Computed values

Task: estimate the PBEsol result for Heusler TiCo$_{2}$Ge.
Answer: volume 12.0 Å³ per atom

Q: What does PET-MAD-S 1.6 (machine-learned potential) give for Na$_{2}$Li$_{2}$TaNb$_{3}$Te$_{8}$ (space group Cm)?
A: The volume is 24.2 Å³ per atom.

Task: estimate the PET-OMat-S (machine-learned potential) result for InGaB$_{4}$As$_{6}$ (space group Cm).
Answer: volume 17.5 Å³ per atom

Q: What does SevenNet-0 (machine-learned potential) give for In$_{2}$Ga$_{2}$N$_{3}$As (space group P3m1)?
A: The volume is 16.8 Å³ per atom.

Q: What does PET-OMat-S (machine-learned potential) give for CaYRh$_{4}$Sn$_{2}$ (space group P-6m2)?
A: The volume is 20.2 Å³ per atom.

Task: estimate the r²SCAN+rVV10 result for MnPd$_{5}$ (space group C2/m) (remark: not the ground state).
Answer: volume 14.7 Å³ per atom

Task: estimate the HSE06 result for Ga$_{3}$Al$_{2}$NP$_{4}$ (space group Cm).
Answer: volume 18.2 Å³ per atom

Q: What does r²SCAN give for La3AuAl3Si2 (space group P-62m)?
A: The volume is 22.7 Å³ per atom.

Task: estimate the r²SCAN result for Si$_{2}$CSn (space group P2/m).
Answer: volume 18.5 Å³ per atom

Q: What does PET-MAD-S 1.6 (machine-learned potential) give for Nb$_{4}$Ru$_{8}$LiIn$_{3}$ (space group Pm-3m)?
A: The volume is 15.6 Å³ per atom.

Task: estimate the PBEsol result for RbKZn2P2 (space group P-3m1).
Answer: volume 24.6 Å³ per atom

Q: What does PBEsol give for VRh2 (space group Pnma)?
A: The volume is 13.4 Å³ per atom.